First-principles data

We ran DFT-r2SCAN on ordered Ga0.6Al0.4N [P-6m2] and found that its ρ is 4.61 g/cm³, its formation energy with respect to competing phases is 260 meV per atom and its cohesive energy per atom is 4.75 eV per atom.
When Ba2WS5 [I4/mcm] is calculated with DFT-r2SCAN, the mean atomic volume is 25 A^3/atom.